DFT results

## oxygen vacancy with 2 incorporated fluorine atoms near the interface of amorphous Al2O3 on amorphous InGaZnO4, 2.4 Å into the a-InGaZnO4 from interface 1
r2SCAN meta-GGA results
remark: one site in one model; a nearby site is lower; a lower state of another sort isn't counted; a lower structure may be missing; not checked against measurements
binding energy relative to 2 separated F interstitials 6.3 Å deep in amorphous InGaZnO4 (positive for binding), with the Fermi level at the a-InGaZnO4 VBM: 2.46 eV